Calculated properties

Crystal	Symmetry	Method	Formation enthalpy [eV/atom]
orthorhombic KAgNpTe3	Cmcm	r2SCAN+rVV10	-0.99
tetragonal ZrTi2AuC	P4/mmm	DFT-r2SCAN	-0.68
rhombohedral Rb4Ce3PuTe8	R-3m	r2SCAN+rVV10	-1.61
monoclinic Na3Ce2Cl8	C2/m	r2SCAN+U	-2.32
monoclinic Li4Ni3Sb(PO4)4	Pm	r2SCAN+U	-2.14
Ni2S	C2/c	DFT-r2SCAN	-0.28
orthorhombic NbPOCl8	Pnma	r2SCAN+rVV10	-1.47
Ti5Pd6Al	Immm	DFT-r2SCAN	-0.61
K2NaHgF6	P21/c	DFT-r2SCAN	-2.34
monoclinic RhIr3Ge4	Pm	DFT-r2SCAN	-0.40
orthorhombic FrAlH2	Cmcm	DFT-r2SCAN	-0.23
rhombohedral Sc4RhCu2Ag	R-3m	DFT-r2SCAN	-0.46
La2C2S	C2/c	DFT-r2SCAN	-1.20
tetragonal Ba3Ca4	I4/mmm	DFT-r2SCAN	0.02
LaRuGe2	P21/m	DFT-r2SCAN	-0.75
hexagonal Eu4Mg3H14	P-62m	DFT-r2SCAN	-0.51
monoclinic Sc2RuGe2	C2/m	DFT-r2SCAN	-0.83
monoclinic Mg4Cu2Ga3	C2/m	DFT-r2SCAN	-0.12
monoclinic CuTi8N4	C2/m	DFT-r2SCAN	-1.28
monoclinic La2MgNi2Al3	Cm	DFT-r2SCAN	-0.48
tetragonal CoRu2Al3	P4/mmm	DFT-r2SCAN	-0.64
tetragonal K2SeI6	I4/m	r2SCAN+rVV10	-0.75
Nb2AuZn	P21/m	DFT-r2SCAN	-0.10
monoclinic Na2In3Ge	Cm	DFT-r2SCAN	-0.21